We ran HSE06 on an atomically thin sheet of ordered Mo0.75W0.25Te2 and found that its electron affinity χ is 3.46 eV.
When the (11-20) surface of CuPt-ordered Ga2AsSb (space group R3m) (6.4 Å film) is calculated with WC, the electron affinity χ is 4.57 eV.
When a (11-20) slab of ZnInAlO4 (zinc indium aluminum oxide) (space group R3m, rhombohedral) (6.6-Å-thick slab) is calculated with r2SCAN+D3(BJ), the electron affinity χ is 4.07 eV.
When an atomically thin sheet of ordered Sn0.75Ge0.25Se2 (space group P-3m1, trigonal) (1 monolayer) is calculated with r2SCAN+rVV10, the electron affinity χ is 5.55 eV.
We ran PBE on the IrSbTe (100) surface (space group Pca21, orthorhombic) (9.6-Å-thick slab) and found that its electron affinity χ is 4.61 eV.
When the ordered Ga0.25Al0.75As (010) surface (space group Cm, monoclinic) (6.0-Å-thick slab) is calculated with HSE06@PBE, the electron affinity χ is 4.23 eV.
When the ordered Ga0.5Al0.5As (110) surface (space group Pmn21, orthorhombic) (3.6-Å-thick slab) is calculated with LDA, the electron affinity χ is 4.74 eV.
We ran PBE+D3(BJ) on the (110) surface of CuTlSe2 (space group I-42d) (8.3 Å film) and found that its electron affinity χ is 4.68 eV.
We ran PBEsol on an atomically thin sheet of Cd2SbPO6 (remark: doubtful) and found that its electron affinity χ is 5.90 eV.
We ran LDA on the chalcopyrite copper gallium selenide (110) surface (5.9-Å-thick slab) and found that its electron affinity χ is 4.71 eV. In the lab, CuGaSe2 (I-42d) shows an electron affinity of 4 eV.
We ran r²SCAN on a (001) slab of galena (lead(II) sulfide) (11.9-Å-thick slab) and found that its electron affinity χ is 2.88 eV. Measurements on PbS (Fm-3m) find an electron affinity of 4.6 eV (300 K).
We ran PBE+D3 on an atomically thin sheet of HAlO2 (space group Cmc21, orthorhombic) (N = 3 layers) and found that its electron affinity χ is 1.23 eV.
When the (10-10) surface of AlInO3 (space group P63/mmc) (11.3 Å film) is calculated with PBE, the electron affinity χ is 4.18 eV.
When a (001) slab of ScAlO3 (scandium aluminate) (space group C2/m, monoclinic) (11.5-Å-thick slab) is calculated with PBEsol, the electron affinity χ is 3.19 eV.
We ran rev-vdW-DF2 on a sheet of PtPdS4 (space group P2/m) (2 layers) and found that its electron affinity χ is 5.51 eV.
We ran LDA on an atomically thin sheet of Ge3H (outermost H replaced by F) and found that its electron affinity χ is 7.04 eV.
We ran HSE06 on the (100) surface of GeSc2Te4 (space group I-4m2) (8.9 Å film) and found that its electron affinity χ is 3.89 eV.
We ran PBEsol on a (001) surface slab of MgS (magnesium sulphide) (ca. 10 Å thick) and found that its electron affinity χ is 2.69 eV.
When a (100) slab of WRuO4 (tungsten ruthenium oxide) (space group P-421m, tetragonal) (9.5-Å-thick slab) is calculated with r²SCAN, the electron affinity χ is 5.58 eV.
We ran rev-vdW-DF2 on an atomically thin sheet of ordered GeSe0.75Te0.25 (space group Cmc21, orthorhombic) (N = 2 layers) (remark: doubtful) and found that its electron affinity χ is 3.78 eV.
We ran HSE06@PBE on the α-cristobalite silicon dioxide (001) surface (space group P41212, tetragonal) (8.6-Å-thick slab) and found that its electron affinity χ is 3.71 eV. As measured, SiO2 (amorphous) has an electron affinity of 0.9 eV (300 K, approximate).
We ran PBE+D3 on the (110) surface of 3C-SiC (space group F-43m) (6.2 Å film, hydrogen-capped) and found that its electron affinity χ is 2.71 eV.
When the wurtzite aluminum nitride (10-10) surface (space group P63mc, hexagonal) (5.4-Å-thick slab) is calculated with PBE, the electron affinity χ is 3.02 eV. When AlN (P63mc) is measured, the electron affinity is 1.9 eV.
We ran PBE+D3(BJ) on an atomically thin sheet of Sb2SSeTe (space group R3m, rhombohedral) (1 monolayer) (remark: doubtful) and found that its electron affinity χ is 4.44 eV.